First-principles data

With B3LYP-D4/C-PCM with no outer waters, we obtain for [Ni(H₂O)₆]²⁺ in aqueous solution (triplet state, octahedral geometry) a highest harmonic frequency of 3821 1/cm.
Calculations on NbI/NbSi₂(101̄2) (Si-terminated) with r2SCAN+rVV10//rev-vdW-DF2 (remark: the same calculation in rev-vdW-DF2 missed its lab check) yield a formation energy relative to Nb(s), HI(g) and H₂(g) of -2.28 eV.
Calculations on the gas-phase ligand exchange Cu(Me-amd) + AlCl3 → CuCl + Al(Me-amd)Cl2 (Me-amd: N,N'-dimethylacetamidinate) with transition-state theory with Eckart tunneling on ωB97M-V//ωB97X-D3(BJ) (remark: not checked against measurements; in ωB97M-V at 300 °C it's limited by collisions, so only an upper bound; overstated, as the saddle lies below the reactants; the pair may be trapped as a complex) yield a log10(k∞/cm³ molecule⁻¹ s⁻¹) at 100 °C of -9.6, a log10(k∞/cm³ molecule⁻¹ s⁻¹) at 200 °C of -9.5, a log10(k∞/cm³ molecule⁻¹ s⁻¹) at 300 °C of -9.5 and a log10(k∞/cm³ molecule⁻¹ s⁻¹) at 400 °C of -9.5.
With r2SCAN ΔSCF on r2SCAN+rVV10 geometries, we obtain for a surface N atom (bonded to H and 2 Si; 1.9 Å below the surface's top heavy atom; one of 9 alike) of β-Si3N4(0001) with 6.0 Cl and 6.0 NH per nm² (remark: its lab check passed, but had no case like this) a N 1s BE (vs. E_vac, one-point calibration to experiment) of 403.12 eV, a N 1s CLS relative to the substrate component of 0.46 eV, a N 1s XPS shift due to initial-state effects, measured from the substrate's own peak of -0.02 eV and a final-state term of ΔEB(N 1s) relative to the substrate peak of 0.48 eV.
Calculations on a freestanding (001)-oriented ZrO₂ thin film 6 cation layers thick, cut from the ferroelectric orthorhombic Pca2_1 phase (polar axis c, in-plane lattice relaxed, with areas as cut, with 1 × (OH⁻ added on the positive face and H⁺ added on the negative face) per 27 Å² cell) with r2SCAN+rVV10 (remark: not checked against measurements) yield an average metal–oxygen bond distance for O bonded to 2 cations at the negatively poled surface of 2.01 Å, an average Bader charge of O bonded to 2 cations at the negative polar face of -1.24 e, an average metal–oxygen bond distance for O bonded to 3 cations at the negatively poled surface of 2.17 Å, an average Bader charge of O bonded to 3 cations at the negative polar face of -1.35 e, a mean distance from OH to its 2 neighboring cations at the surface with negative polarization charge of 2.20 Å and a mean q_Bader of OH bound to 2 cations (P− surface) of -0.69 e.
Calculations on an N atom (in C6H18HfN3; bonded to 2 C and Hf; one of 3 alike) of the adsorbed product of the step S-H* + Hf(NMe2)4 → S-Hf(NMe2)3* + HNMe2 on zinc-blende ZnS(110), with one H2S for each top Zn, a third of them split into SH and H (coverage 0.82 per nm²) with HSE06 ΔSCF on r2SCAN+rVV10 geometries (remark: not checked against measurements; the surface is metastable, as it has a lower form; the product may have lower forms) yield a N 1s core-electron binding energy shift (ΔCEBE) relative to N coordinated by 2 C and one Hf in the free TDMAH molecule of -0.70 eV.
Calculations on the aqueous cleavage of the Si-O bond of SiF-O at a corner of the cage Si4O6, whose other corners bear H (a cluster model of SiO2) by F⁻ (3 extra explicit H2O, [etchant] = 1 M, associative pathway) with r2SCAN-D4/SMD//B3LYP-D4 (remark: this method missed its lab check) yield a G_rel of the reactant complex (RC) at 25 °C, with the infinitely separated reactants set to zero of 40.1 kJ mol⁻¹, a Gibbs free energy of the intermediate (adduct) relative to the separated reactants at 25 °C of -18.7 kJ mol⁻¹, a ΔG‡(TS2) with respect to the separated reactants for Si–O bond scission at 25 °C of -7.8 kJ mol⁻¹ and a Gibbs free energy change from the separated reactants to the product complex at 25 °C of -88.0 kJ mol⁻¹.
Calculations on an In atom (neighbours O at 2.09, 2.12, 2.19, 2.19 and 2.20 Å; nearest metal Zn at 3.04 Å; 2.13 Å from the defect) at an O vacancy (charge +1; the missing O was bonded to 2 In and 2 Zn; nearest metals Zn at 1.9 Å, In at 2.0 Å, In at 2.1 Å, Zn at 2.3 Å and Zn at 3.1 Å) in a-In-Zn-O (cation ratio In:Zn = 1:1) with HSE06 on r2SCAN geometries (remark: not checked against measurements; a learned potential made the glass; it may ionize in a larger cell; this method's Ga and In couplings were 30 to 70% too small in two measured radicals; the isotropic part lacks core polarization; this form is never the stable one in HSE06) yield an isotropic part of the ¹¹⁵In hyperfine tensor of 457 MHz, a weakest principal hyperfine coupling to the indium-115 nucleus of 428 MHz, a ¹¹⁵In hyperfine coupling tensor principal component (intermediate in magnitude) of 431 MHz and a ¹¹⁵In A-tensor principal value (largest by absolute value) of 513 MHz.
With r2SCAN+rVV10, we obtain for NbOI₂-type monolayer NbOI₂ (at +2% strain along the metal-oxygen chain axis with the other axis held, relaxed from a polar start) (remark: not checked against measurements) a 2D stress along the metal-oxygen chain axis (positive if tensile) of 1.62 N/m and a 2D stress along the halogen-bridged axis (positive if tensile) of 0.10 N/m.
With scalar-relativistic LDA, we obtain for an isolated neutral Li–Sc atom pair (state: lowest found, energy reference: free atoms) (remark: not checked against measurements) an interaction energy at a separation of 1.3 Å of 5.055 eV, an interaction energy at a separation of 1.4 Å of 3.301 eV, an interaction energy at a separation of 1.5 Å of 2.186 eV, an interaction energy at a separation of 1.6 Å of 1.435 eV, an interaction energy at a separation of 1.8 Å of 0.433 eV and an interaction energy at a separation of 2 Å of -0.232 eV.
With B2GP-PLYP-D3(BJ)//ωB97X-D3(BJ), we obtain for the gas-phase dissociative ionization e⁻ + In(NHMe)3 → In(NHMe)2⁺ + NHMe + 2 e⁻ (remark: not checked against measurements) a thermochemical threshold Eth(0 K) of 9.06 eV.
With r2SCAN ΔSCF on r2SCAN+rVV10 geometries, we obtain for a Hf atom (bonded to 4 Br, and to O of the surface) of intact adsorbed HfBr4 on TiN(111) with a complete O monolayer at the would-be N positions and 1/3 ML of H bound to O (θ = 1.08 nm⁻²) (remark: not checked against measurements; an idealized termination; less sure for a transition metal in a compound) a work-function-corrected Hf 4f7/2 binding energy shift vs. Hf with 4 bonded Br neighbours in HfBr₄ vapour (Φ of the adsorbate-free surface added) of -3.56 eV, an initial-state contribution to ΔCEBE(Hf 4f7/2) w.r.t. Hf bonded to 4 Br in an isolated HfBr₄ molecule, with the work function φ of the adsorbate-free slab added of -1.62 eV and a core-hole screening part of ΔEB(Hf 4f7/2) relative to Hf coordinated by 4 Br in HfBr₄(g), with the adsorbate-free work function Φ added of -1.94 eV.